scalar-relativistic r2SCAN predicts that an isolated system of one neutral neon atom and one neutral phosphorus atom (lowest electronic state found, interaction energy divided by the bare nuclear Coulomb repulsion) (remark: not checked against measurements) has a screening function at r = 0.8 Å of 0.0322, a screening function at r = 0.9 Å of 0.0216, a screening function at r = 1 Å of 0.0148, a screening function at r = 1.1 Å of 0.0104, a screening function at r = 1.2 Å of 0.00756 and a screening function at r = 1.3 Å of 0.00567. scalar-relativistic r2SCAN predicts that an isolated system of one neutral chlorine atom and one neutral thallium atom (lowest electronic state found, interaction energy divided by the bare nuclear Coulomb repulsion) (remark: not checked against measurements) has a screening function at r = 0.3 Å of 0.122, a screening function at r = 0.35 Å of 0.0957, a screening function at r = 0.4 Å of 0.0761, a screening function at r = 0.45 Å of 0.0609, a screening function at r = 0.5 Å of 0.0493 and a screening function at r = 0.6 Å of 0.0336. scalar-relativistic r2SCAN gives an isolated system of one neutral magnesium atom and one neutral aluminum atom (lowest electronic state found, interaction energy divided by the bare nuclear Coulomb repulsion) (remark: not checked against measurements) a screening function at r = 1.4 Å of 0.00758, a screening function at r = 1.5 Å of 0.00611, a screening function at r = 1.6 Å of 0.00485, a screening function at r = 1.8 Å of 0.00286, a screening function at r = 2 Å of 0.00153 and a screening function at r = 2.2 Å of 0.000516. scalar-relativistic r2SCAN predicts that an isolated system of one neutral chromium atom and one neutral silver atom (lowest electronic state found, interaction energy divided by the bare nuclear Coulomb repulsion) (remark: not checked against measurements) has a screening function at r = 0.6 Å of 0.0376, a screening function at r = 0.7 Å of 0.0243, a screening function at r = 0.8 Å of 0.0162, a screening function at r = 0.9 Å of 0.0111, a screening function at r = 1 Å of 0.00782 and a screening function at r = 1.1 Å of 0.00555. scalar-relativistic r2SCAN gives an isolated system of one neutral krypton atom and one neutral hafnium atom (lowest electronic state found, interaction energy divided by the bare nuclear Coulomb repulsion) (remark: not checked against measurements) a screening function at r = 0.35 Å of 0.0830, a screening function at r = 0.4 Å of 0.0647, a screening function at r = 0.45 Å of 0.0513, a screening function at r = 0.5 Å of 0.0410, a screening function at r = 0.6 Å of 0.0258 and a screening function at r = 0.7 Å of 0.0168. scalar-relativistic r2SCAN predicts that an isolated system of one neutral neon atom and one neutral tungsten atom (lowest electronic state found, interaction energy divided by the bare nuclear Coulomb repulsion) (remark: not checked against measurements; lacks spin-orbit coupling, which matters here) has a screening function at r = 2.4 Å of 9.42e-05, a screening function at r = 2.6 Å of 5.3e-05, a screening function at r = 2.8 Å of 2.85e-05 and a screening function at r = 3 Å of 1.39e-05. scalar-relativistic r2SCAN gives an isolated system of one neutral copper atom and one neutral lead atom (lowest electronic state found, interaction energy divided by the bare nuclear Coulomb repulsion) (remark: not checked against measurements) a screening function at r = 0.8 Å of 0.0119 and a screening function at r = 0.9 Å of 0.00826. scalar-relativistic r2SCAN gives an isolated system of one neutral hydrogen atom and one neutral gold atom (lowest electronic state found, interaction energy divided by the bare nuclear Coulomb repulsion) (remark: not checked against measurements) a screening function at r = 0.7 Å of 0.0239, a screening function at r = 0.8 Å of 0.0147, a screening function at r = 0.9 Å of 0.00826, a screening function at r = 1 Å of 0.00377, a screening function at r = 1.1 Å of 0.000629 and a screening function at r = 1.2 Å of -0.00153.